Computed values

Within HSE, Se replacing a dangling-bond N atom whose three back-bonds go to Ga, near the Si3N4/GaN interface on the polar faces of GaN (1.1 Å into the GaN from interface 2, the N face, (000-1), of GaN against Si3N4) (remark: one site in one model; this method missed its lab check) is found to have an isotropic N-14 hyperfine coupling constant of the atom with the largest spin density, charge state +1 of 27.9 MHz.